Simulation summary

formula	space group	case	theory	remark	result
amorphous SiO2 slab carrying 4.1 F atoms per nm² of surface	-	etch step (*O)SiF3 + HF(g) + NH3(g) → *OH + NH3(g) + SiF4(g) (HF breaking the last Si-O back bond, with NH3 as the proton's relay; once the site has reacted with 2 HF), Si center with bond distances of 1.56, 1.57 and 1.57 Å to F and 1.60 Å to O before reaction, 1.60 Å bond cleaved, 1.45 nm² simulation cell	HSE06-D3(BJ)//r2SCAN+rVV10	r2SCAN+rVV10 missed its lab check on barriers; a barrierless path may exist; a higher saddle may lie on the way; one patch of a glass that a learned potential made; one site of one small amorphous model; the saddle covers only a later part of the step; the saddle covers only part of the step; the surface is metastable, as it has a lower form	reverse barrier from the adsorbed products 0.10 eV
gaseous SiH2(SMe2)	-	name: (dimethyl sulfide)dihydridosilicon	G0W0@ωB97X-D3(BJ)//ωB97X-D3(BJ)	not checked against measurements	EB of occupied level 11 (numbered from the HOMO, degenerate levels grouped) 20.9 eV; EB of occupied level 12 (numbered from the HOMO, degenerate levels grouped) 23.8 eV; EB of occupied level 13 (numbered from the HOMO, degenerate levels grouped) 26.2 eV
short-circuited TaN(111)/ZrO2(001)/TaN(111) capacitor with a polar Pca2_1 film and Ta-terminated electrodes	-	film thickness 8 cation planes, misfit strain taken up by rock-salt TaN, sharp interfaces, no domain walls, P measured from cubic fluorite	PBEsol with a finer k-mesh on r2SCAN+rVV10 geometries	the same calculation in r2SCAN+rVV10 missed its lab check; an electrode reconstructed; includes any change in the interface's bonding	ΔΦB for electrons (P away from electrode − P toward electrode) -0.70 eV
polar orthorhombic (Pca21) HfO2 with Se on 1.56% of the anion sites	-	zero external stress, Hf32O63Se periodic cell, one domain, index 1 for the long axis and 3 for the polar axis, pointing along P relative to fluorite	GGA-PBEsol	not checked against measurements	piezoelectric coefficient e33 -1.37 C/m2; piezoelectric coefficient e31 -1.53 C/m2; piezoelectric coefficient e32 -1.43 C/m2; piezoelectric coefficient e15 -0.24 C/m2; piezoelectric coefficient e24 0.71 C/m2
protonolysis reaction BCl3(g) + CH3C(O)OH(g) → BCl2OC(CH3)(O)(g) + HCl(g)	-	-	PW6B95-D3(BJ)//ωB97X-D3(BJ)	-	H(products) − H(reactants) at 298 K -16.3 kJ/mol
an O vacancy with added H near the interface of amorphous ZrO2 on amorphous Al2O3	-	0.6 Å into the amorphous ZrO2 from interface 1	HISS	one site in one model; a lower structure may be missing; the passivant doesn't stay bonded at the defect; includes a wider rearrangement of the stack; its depth differs with its charge; not checked against measurements	energy gain on capture of a free H atom (positive if bound) without change of the charge state +2 1.22 eV
amorphous Ga-Zn-O with Ga:Zn = 1:2	-	O atom (bonded to 1 Ga and 3 Zn at 1.87 to 2.05 Å), defect-free, melt-quenched sample 5	r2SCAN with semicore states	such values missed their lab check; a learned potential made the glass	¹⁷O quadrupolar coupling constant C_Q -3.13 MHz
m-ZrO2	-	Se substituting for O (SeO), O site type: 3 × Zr at mean 2.09 Å, spin polarization 0 μB at q = +8 and 1 μB at q = +7	r2SCAN meta-GGA	it has rearranged away from the named sites; one charge is never the lowest (negative U); an unsure charge correction; the host also self-traps holes; such barriers missed their lab check, and real ones can be far lower	classical barrier to hole trapping by the defect in charge state +7, from configuration-coordinate curves 0.46 eV
Mg,W-codoped polar orthorhombic HfO2 (Pca2₁) with 3.12% Mg and 3.12% W on the cation sites	-	unstressed, disorder represented by a single Hf30MgWO64 quasirandom cell	HSE06 hybrid DFT	-	mean static dielectric constant at fixed strain 21.7; static dielectric constant along the long a axis at fixed strain 19.0; static dielectric tensor component ε22 at constant strain 23.3; polar-axis (c) static dielectric constant, strain-clamped 22.9
monoclinic Al7BN8	Cm	Be substituting for Al (BeAl), ordered alloy, Wyckoff position 4b, coordinated by 4 N at an average distance of 1.90 Å	G₀W₀@r2SCAN + r2SCAN relaxation energies	the host's gap may be too narrow; not converged with the cell's size; not checked against measurements	trap level Et − Ev (2+/+) 0.77 eV
α-Ga2O3 (R-3c) with Ti on 3.12% of the Ga sites (1.3×10²¹ cm⁻³)	-	periodic array of neutral dopants, at the undoped r2SCAN lattice, site symmetry 1	r2SCAN meta-GGA	not checked against measurements; another form is close in energy, and other methods may prefer it; dopant states pin the Fermi level, so the carrier count is an estimate	spin-orbit correction to the Fermi energy measured from the conduction band minimum of the undoped host with rigid bands at the same electron density 0.000 eV
tetragonal (P42/nmc) HfO2 with Y on 12.5% of the cation sites and Mo on 6.25% of the cation sites	-	stress-free, one quasi-random Hf26Y4Mo2O64 cell	r2SCAN+rVV10	not checked against measurements; the tetragonal cell is distorted, and is tetragonal only on average	bulk modulus (Voigt–Reuss–Hill average) 216 GPa; shear modulus G (VRH) 77 GPa